HSE06 hybrid DFT run on chalcopyrite cadmium silicon diarsenide, at 4 GPa finished: computed band gap E_g = 1.69 eV; vs experimental value: CdSiAs2 (chalcopyrite, I-42d) at ambient pressure: band gap 1.55 eV (at Γ)
r2SCAN meta-GGA run on Al4PBiSb2 (space group I-42m) finished: calculated density = 4.455 g cm⁻³, ⟨d_NN⟩ = 2.590 Å, unit-cell edge length a = 6.039 Å, c-axis lattice parameter = 24.18 Å, average nearest-neighbor distance at the 4-coordinate Bi site = 2.698 Å
HSE06 hybrid DFT run on FeAgO4 (space group I-4), +1.6% biaxial strain in the (100) plane, other dimensions held finished: net magnetic moment μ = 0.17 μ_B/atom
DFT (PBEsol) run on Cd2CrAl3O8 (space group R-3m), +1.12% shear strain between [11-20] and [0001] finished: largest on-site spin moment = 2.418 μB, elastic strain energy = 0.237 meV/atom, shear stress σ_s = 0.631 GPa
r2SCAN meta-GGA run on UCr2 (space group Fd-3m) finished: near-Fermi-level density of states (DOS, window half-width ≈ 0.2 eV) = 1.474 states/eV per atom
HSE12 run on PbSi7C3Ge5 (space group R3m), at 8 GPa finished: atomic volume = 16.7 A^3/atom
SevenNet-l3i5 (machine-learned potential) run on CoNi2Ga (space group P4/mmm), -3% biaxial strain in the (001) plane, other dimensions held finished: lowest zone-center optical phonon frequency (negative if imaginary) = 163.3 cm⁻¹
sX-LDA run on Na2InGaTe4 (space group Amm2) finished: computed direct band gap = 0.756 eV
r2SCAN meta-GGA run on BaCaTi2O6 (space group Amm2), +1.5% biaxial strain in the (010) plane finished: atomic volume = 12.5 A^3/atom
rev-vdW-DF2 run on ZnCd2Sn3O6 (space group P4mm), at 6 GPa finished: (V − V_0)/V_0 = -13.98 %
PBEsol0 run on scheelite LuNbO4 (space group I41/a), +2.4% biaxial strain in the (001) plane finished: computed band gap E_g = 6.09 eV
GLLB-SC run on PPbF7 (space group P-1) finished: computed band gap E_g = 8.90 eV